Computed values

Al2GeSe (No. 122), start: r²SCAN
functional: GW (G₀W₀@r2SCAN)
calculated band gap: 2.11 eV

SbS2 (No. 12)
functional: hybrid DFT (HSE06)
calculated band gap: 1.63 eV

Cu3CsS2 (No. 164)
functional: DD-RSH-CAM with spin-orbit coupling
calculated band gap: 3.97 eV

CsYI4 (C2/c)
functional: hybrid DFT (HSE06)
calculated band gap: 3.97 eV